Computed values

compound  symmetry  method  result
RbLiHgTe2 (rubidium lithium mercury telluride)  I-4m2  PET-MAD-S 1.6 (machine-learned potential)  wavenumber of the lowest-lying optical phonon at the Brillouin zone centre (negative if imaginary) 36.29 1/cm
Ti2Fe2Co2AlGa  P-4m2  hybrid DFT (HSE06)  cell volume per atom 11.8 Å3/atom
Co-Cu-Bi compound CoCuBi  F-43m  DFT (r2SCAN)  maximum local spin moment 1.678 μ_B
TiCu2Al5  I4/mmm  WC  density of electronic states g(E) within roughly 0.2 eV on either side of the Fermi level 0.370 states/eV per atom